DFT results

* BaSr4O5 (C2/m), (101) surface, ending in BaSr4O5 over BaSr4O5, from the bulk band edges: HSE06 ionisation energy 4.5 eV
* Zn3TeSe2 (Cc), (010)-oriented surface, top layer ZnTeSe, then Zn, from the bulk band edges: r2SCAN+rVV10 ionisation energy 5.7 eV